With HSE06-D3(BJ)//r2SCAN+rVV10, we obtain for the reaction O-H* + SiH3(NiPr2) → O-SiH3* + HNiPr2 (first ligand exchange) on hydroxylated β-Ga2O3(010) bearing 5.8 terminal and 5.8 bridging OH groups per nm² (calculated in a cell of 1.37 square nanometers) (remark: not checked against measurements; other bonds change too) a reaction energy (from the separated reactants to the separated products) of -0.71 eV, a reaction energy (from the separated reactants to the adsorbed products, before desorption) of -1.24 eV and a desorption energy of the gaseous product of 0.53 eV. Calculations on a 6-layer stack of WSe2 in AbA BcB AbA BcB CaC AbA stacking (sites lettered from the bottom, anions in capitals) with HSE06 on r2SCAN+rVV10 geometries (remark: not checked against measurements) yield a share of the valence band maximum on layer 6 from the bottom of 12 %, a conduction band minimum relative to the vacuum above (at 0.56 of the way from Γ to K) of -3.709 eV, a share of the conduction band minimum on layer 1 from the bottom of 9 %, a share of the conduction band minimum on layer 2 from the bottom of 22 %, a share of the conduction band minimum on layer 3 from the bottom of 36 % and a share of the conduction band minimum on layer 4 from the bottom of 23 %. With rev-vdW-DF2, we obtain for the dissociation HCOOH* → CHOH* + O* on the Mo(110) surface precovered with 1.1 toluene molecules per nm² (1.75 nm² of surface per periodic cell) (remark: this method missed its lab check on clean surfaces' barriers; the clean surface's cell may differ in width) an energy of the transition state less that on the clean surface, both relative to the gas of 0.11 eV. With r2SCAN+rVV10, we obtain for a shorted capacitor of polar (Pca21) Hf0.5Zr0.5O2 (111) between Re(0001) electrodes (6 cation planes thick, ordered alloy, hcp Re strained to fit the film, abrupt single-domain model, polarization counted from cubic fluorite, planes counted from the interface that the polarization points away from) (remark: not checked against measurements) a density of states at the Fermi level in cation plane 1 of 0.051 per eV per cation, a density of states at the Fermi level in cation plane 2 of 0.0028 per eV per cation, a density of states at the Fermi level in cation plane 3 of 0.00015 per eV per cation, a density of states at the Fermi level in cation plane 4 of 0.00032 per eV per cation, a density of states at the Fermi level in cation plane 5 of 0.0049 per eV per cation and a density of states at the Fermi level in cation plane 6 of 0.10 per eV per cation. Calculations on the (Lu_Hf + Y_Hf) complex in monoclinic HfO2 (charge 0, atom: Y with 7 O at 2.16 to 3.02 Å, part of the defect) with PBEsol ΔSCF on r2SCAN geometries (remark: such values missed their lab check, which had only other elements) yield a core-level Y 3d binding-energy shift (relative to Y on Hf's site at charge -1) of 0.51 eV. Calculations on the band of the antisymmetric C-H stretch of CH3 bonded to N (2 modes per cell) at the reacting site before the step NMe2* + H* → HNMe2 (earlier: HNMe2 dissociates at a bond to H) on bare (111)-oriented Ir (cell covering 1.0 square nanometres) with GGA-PBEsol (remark: not checked against measurements) yield an infrared intensity (per cell, field normal to the surface) of 0.0 km/mol. Calculations on a Co_i center in zircon-type HfSiO4 with r²SCAN yield a Bader charge of the Co atom (defect charge +3) of 1.41 e, a Bader charge of the Co atom (defect charge +1) of 0.81 e, a Bader charge of the Co atom (defect charge 0) of 0.28 e, a Bader charge of the Co atom (defect charge -1) of -0.32 e and a Bader charge of the Co atom (defect charge -3) of -0.63 e. With r²SCAN, we obtain for an O atom (bonded to 2 Ga and 1 Zn; 3.73 Å from the defect) at interstitial H (charge -1; as a hydroxyl; nearest metals Ga at 2.4 Å, Zn at 2.5 Å, Zn at 3.1 Å, Ga at 3.1 Å and Zn at 3.2 Å) in amorphous Ga-Zn oxide (Ga:Zn = 2:1) (remark: such values missed their lab check; a learned potential made the glass; it may ionize in a larger cell; metals trap two of the electrons) a quadrupole coupling C_Q of ¹⁷O of 5.40 MHz and a field-gradient asymmetry η of 0.44. With transition-state theory on RPBE//r2SCAN+rVV10, we obtain for the reaction O-La(iPrCp)2* + O3 → O-La(iPrCp)(iPrCpO3)* (oxidant's insertion; following O-H* + La(iPrCp)3 → O-La(iPrCp)2* + iPrCpH; the grafted La is bonded to two O and two OH of the surface) on α-cristobalite SiO2(101) with 4.9 Q3 silanols (single Si-OH) per nm² (cell cross-section 1.63 nm² parallel to the surface) (remark: not checked against measurements; a barrierless path may exist; a higher saddle may lie on the way; an electron probably moves on adsorption; one determinant describes ozone poorly; the reference surface relaxed to a lower form; the surface has already gained unpaired spins) a log10 of the rate constant of crossing the barrier in s⁻¹ (from the adsorbed state, 100 °C) of -0.3, a log10 of the rate constant of crossing the barrier in s⁻¹ (from the adsorbed state, 200 °C) of 2.3, a log10 of the rate constant of crossing the barrier in s⁻¹ (from the adsorbed state, 300 °C) of 4.0 and a log10 of the rate constant of crossing the barrier in s⁻¹ (from the adsorbed state, 400 °C) of 5.1. Calculations on the (B_Mg + Na_Mg) complex in periclase (MgO) (charge +1, spin 1/2, about C1 symmetry, nucleus: O with 5 Mg at 2.02 to 2.06 Å, 3.14 Å from the atom with the most spin) with DD-PBE0 on HSE06 geometries yield an isotropic ¹⁷O hyperfine coupling a of -2.50 MHz, an axial ¹⁷O hyperfine coupling b (A∥ = a + 2b) of -2.75 MHz, a quadrupole coupling eQVzz/h of ¹⁷O of 0.82 MHz and a net spin on the atom (in its Voronoi cell) of 0.014 electrons. Calculations on gaseous PH2(NMe2) (name: (dimethylamino)phosphine) with binary-encounter-Bethe (BEB) theory on Hartree-Fock orbitals with an ωB97M-V threshold (remark: this method missed its lab check) yield a peak total electron-impact ionization cross section of 11.9 Å². Calculations on Ge(111), with one H on each top Ge atom, after adsorbing 4.8 H per nm² (1.25 nm² cell) with RPBE//r2SCAN+rVV10 (remark: a rebuilt layer, which a real surface needn't reach; r2SCAN+rVV10 missed its lab check on level shifts) yield a shift of the vacuum level from the unmodified surface (against the potential deep in the slab) of 0.05 eV. Calculations on the etch step *GaF + HF(g) → *GaF-F + H (on 1 As) (HF splitting its H-F bond; once the site has reacted with 1 HF) on pristine GaAs(110) (computational cell spanning 1.35 nm² in the surface plane) with r2SCAN+rVV10 (remark: the saddle covers only a later part of the step; charges from the smooth valence density) yield a total Bader charge of the atoms that came from the gas (at the transition state) of -0.39 e. With HSE06 ΔSCF on r2SCAN+rVV10 geometries, we obtain for a C atom (bonded to 2 H, N and C, and to Zr of the surface) of intact adsorbed Zr(NEtMe)4 on clean monoclinic ZrO2(-111) surface (adsorbate coverage of 0.75 per nm²) (remark: its lab check passed, but had no case like this) a core-level C 1s binding energy (from the vacuum level of the adsorbate-free surface, calibrated to one measured line) of 290.80 eV. Calculations on the band of the Si-N stretch of NH2 bonded to Si (mixed with the motion of the slab's own bonds; 4 modes per cell) at the reacting site before the step N-H* + HfCl4 → N-HfCl3* + HCl on a-Si3N4 with 4.3 NH2 sites/nm² and 4.3 NH sites/nm² (cell covering 1.2 square nanometres) with r2SCAN+rVV10 (remark: such values missed their lab check in r2SCAN+rVV10; one small patch, and a learned potential made the glass) yield a harmonic wavenumber of the band's lowest mode of 770 cm-1, a harmonic wavenumber of the band's highest mode of 839 cm-1, a harmonic wavenumber (as seen by a field normal to the surface) of 810 cm-1 and a harmonic wavenumber (as seen by a field parallel to the surface) of 789 cm-1. With LAK on r2SCAN geometries, we obtain for an H atom (neighbours Ga at 1.64 Å (which has 3 O), In at 2.11 Å (5 O); nearest O at 2.74 and 2.84 Å) at an O vacancy holding two H (charge +2; as one H on metal and a hydroxyl; the missing O was bonded to 1 In and 2 Ga; nearest metals Ga at 1.9 Å, In at 2.1 Å, Ga at 2.5 Å, In at 3.1 Å and Ga at 3.5 Å) in amorphous In-Ga-Zn oxide (In:Ga:Zn = 2:3:1) (remark: such values missed their lab check, which had only other elements; a learned potential made the glass) a quadrupole coupling C_Q of ²H of 0.073 MHz and a field-gradient asymmetry η of 0.11. Calculations on a Cu_Ti center in tetragonal SrTiO3 (total magnetic moment 2 μB for q = -1 and 1 μB for q = -2) with HISS (remark: depends on the cell's size; may include a distortion of the host itself; this method missed its lab check) yield a transition level above valence band (-1/-2) of 1.39 eV and a transition level below conduction band (-1/-2) of 2.66 eV. Calculations on vacancy-assisted diffusion of substitutional titanium on nickel sites in fcc Ni (path: the lowest for long-range travel) with RPBE (remark: this method missed its lab check) yield a migration volume (positive if pressure raises the barrier) of 2.1 Å³, a slope of the migration barrier with tensile biaxial strain in the (111) plane (minimum over orientations) of -40 meV/%, a slope of the migration barrier with tensile biaxial strain in the (111) plane (maximum over orientations) of -26 meV/%, a slope of the migration barrier with tensile strain under uniaxial stress along [100] (minimum over orientations) of -81 meV/% and a slope of the migration barrier with tensile strain under uniaxial stress along [100] (maximum over orientations) of 45 meV/%. With PBEsol at r2SCAN's lattice, we obtain for the (N_O + V_O) complex in cubic Sc2O3 (C1 geometry, q = -1) a mean distance from N to 4 Sc neighbours (for the defect's N) of 2.069 Å. Calculations on the reaction MoH2Cp2(g) + 5 SiH2I2(g) → MoSi2(s) + 2 cyclo[CH(SiI3)CHCHCHCH](g) + SiI4(g) + 6 H2(g) with RPBE//rev-vdW-DF2 (remark: this method missed its lab check, putting depositions too far uphill) yield an electronic reaction energy of -0.96 eV, a reaction free energy with each gas at 1 bar (200 °C) of -2.32 eV, a reaction free energy with each gas at 1 bar (300 °C) of -2.57 eV and a reaction free energy with each gas at 1 bar (400 °C) of -2.84 eV. With HSE06, we obtain for interstitial H near the Al2O3/Al0.25Ga0.75N(0001) interface (5.0 Å into the Al0.25Ga0.75N from interface 2, the N face, (000-1), of Al0.25Ga0.75N against Al2O3, bonded to 1 N at charge +1, bonded to 1 Al + 2 Ga at charge -1) (remark: one site in one model) a net spin moment (charge state -1) of 0.00 μB, a length of the H atom's shortest bond, to Al (charge state -1) of 1.753 Å and an intrinsic atomic orbital (IAO) charge of the H atom (charge state -1) of -0.27 e. Calculations on a B atom (bonded to 3 F, and to 3 W of the surface) of intact adsorbed BF3 on bare W(110) (coverage 0.88 per nm²) with r2SCAN on r2SCAN+rVV10 geometries yield a Bader charge of B (ground state) of 1.66 e, a Bader charge of B (with the core hole, counting its charge) of 1.33 e and an adsorbate's gain of Bader electrons with the core hole (which overstates the charge transfer) of 0.80. With RPBE//r2SCAN+rVV10, we obtain for the reaction O-H* + Sn(iPr)(NMe2)3 → O-Sn(iPr)(NMe2)2* + HNMe2 (first ligand exchange) on hydroxylated α-Al2O3(0001), with 15.3 bridging OH per nm² (1.37 nm² cell) (remark: r2SCAN+rVV10 missed its lab check on barriers; includes a rearrangement after desorption; the saddle may be that of another motion) an overall barrier (largest rise from any state to a later one, desorption included) of 1.85 eV. With HISS, we obtain for amorphous indium gallium zinc oxide (In:Ga:Zn = 2:1:2 in atomic ratio) with interstitial oxygen (averaged across sites) (remark: a learned potential made the glass; not checked against measurements; it may sooner change its charge at some sites; a lower hop is often missed) a lowest single-hop barrier (charge -2, the spare oxide ion moves on) of 0.60 eV. With PBE0-D3(BJ) on r2SCAN+rVV10 geometries, we obtain for the reaction P-O + CH3OH → P-OCH3 + H-O of one molecule with one P-O bond in PSG with a 1:8 P:Si atomic ratio (modeled as Si32P4O74) (attack at the P of one PO4 unit, 1.59 Å bond picked for low final-state energy, leaving O shared by 2 P with a bridging angle of 132°) (remark: the same calculation in r2SCAN+rVV10 missed its lab check on reaction energies; the glass is a bond-switching model) a reaction energy (from the free gas and the empty glass, negative if favourable) of -0.81 eV. Calculations on an O atom (bonded to 1 In and 2 Zn; 2.97 Å from the defect) at an O vacancy with one H 2.2 Å away (charge -1; as H on metal; the missing O was bonded to 2 Ga and 1 Zn; the metals nearest to the vacant site are Ga at 1.6 Å, Zn at 1.7 Å, Ga at 2.7 Å, Zn at 3.1 Å and Zn at 3.2 Å) in amorphous In-Ga-Zn oxide (In:Ga:Zn = 1:1:2) with LAK on r2SCAN geometries (remark: such values missed their lab check; a learned potential made the glass; metals trap two of the electrons, and in HSE06 such forms are almost never as stable as charge +1; includes a lasting rearrangement of the glass) yield a quadrupole coupling C_Q of ¹⁷O of 4.36 MHz. Calculations on an In atom (bonded to 5 O and 1 H; to 5 O without the defect; 2.03 Å from the defect) at interstitial H (charge -1; as H on metal; nearest metals In at 1.8 Å, In at 2.0 Å, Ga at 3.2 Å, Zn at 3.3 Å and Ga at 3.5 Å) in amorphous mixed oxide of indium, gallium and zinc in the atomic proportions 3:1:1 with HSE06 on r2SCAN geometries (remark: such values missed their lab check, which had only other elements; a learned potential made the glass; usually not the lowest form at this charge) yield a quadrupole coupling C_Q of ¹¹⁵In of -115 MHz. Calculations on the reaction HCOOH* → HCO* + OH* on Ru(0001) precovered with 5.9 CO per nm² (1.02 nm² cell) with optB88-vdW//rev-vdW-DF2 (remark: the same calculation in rev-vdW-DF2 missed its lab check on clean surfaces' barriers) yield an activation barrier from the adsorbed reactant of 0.43 eV and an energy of the transition state less that on the clean surface, both relative to the gas of 0.10 eV. With PBEsol on rescaled r2SCAN geometries, we obtain for an unsupported Ø 2.05 nm nanowire with [100] axial orientation, made of Nb in Im-3m, no. 229 (60 atoms per unit cell, T = 300 K, transport along the wire axis) (remark: not checked against measurements; the k-mesh may miscount a channel) a ballistic conductance (Fermi level shifted by -0.2 eV) of 60.3 G₀, a ballistic conductance (Fermi level shifted by -0.1 eV) of 56.0 G₀, a ballistic conductance (Fermi level shifted by +0.1 eV) of 48.9 G₀ and a ballistic conductance (Fermi level shifted by +0.2 eV) of 49.5 G₀. With r2SCAN+rVV10, we obtain for the reaction Si-H + HBr → Si-Br + H2 of one molecule with one Si-H bond in amorphous SiCN:H with a hydrogen content of 21 at.% (simulation cell Si46N32C26H28) (scission of one typical 1.49 Å bond, first shell of attacked Si: 1 H + 1 N + 2 C, of departing H: 1 Si) (remark: this method missed its lab check on reaction energies; the glass is a bond-switching model; this glass's gap and easiest reactions may be those of defects) a reaction energy (from the free gas and the empty glass, with the by-product removed to the gas, negative if favourable) of -0.66 eV. With r2SCAN with HSE06 band edges, we obtain for a Co_i center in hexagonal La2O3 in P-3m1, no. 164 (using elemental reference phases for the atomic chemical potentials) (remark: a lower state may be missing; not checked against measurements) a formation energy with Fermi level in mid gap of 2.49 eV and a most stable charge with Fermi level in mid gap of 1 e. Calculations on F_O in amorphous In-Zn oxide (In:Zn = 1:3) (O site, originally CN = 4 with r(Zn–O) = 1.99, 2.02 Å and r(In–O) = 2.13, 2.30 Å) with HSE06 (relaxed in HSE06) (remark: a learned potential made the glass; not checked against measurements; one site in one model; one of its charges may have a lower form; includes a lasting rearrangement of the glass) yield a transition level below conduction band (+1/-1) of -1.08 eV.